First-principles data

We ran r²SCAN on Mg3Ca (space group P63/mmc) and found that its volume is 27 A^3/atom.

We ran WC on KTl2AlF6 (space group Fm-3m) and found that its volume is 16 A^3/atom.